Calculations on CuTe [R-3m] with r²SCAN+D4 yield a magnetic moment per atom of 0.00 Bohr magnetons per atom.
With r²SCAN+rVV10, we obtain for HgSO4 (mercury(II) sulfate) [Pmn21] a magnetic moment per atom of 0.00 Bohr magnetons per atom.
Calculations on Ti2B3 [Cmcm] with r2SCAN yield a magnetic moment per atom of 0.00 Bohr magnetons per atom.
With r²SCAN+rVV10, we obtain for Pb2AcIBrF5 [C2] a magnetic moment per atom of 0.00 Bohr magnetons per atom.